Simulation summary

We ran r2SCAN on $\mathrm{Ca_{Ti}}$ in hexagonal titanium silicide (Ti$_{5}$Si$_{3}$) (space group P6$_{3}$/mcm, #193) (most favorable crystallographically distinct site) and found that its magnetic moment of Ca is 0 μB, its relaxation volume is 12.0 Å³, its shortest Ca-Si distance is 2.67 Å and its shortest Ca-Ti distance is 3.13 Å.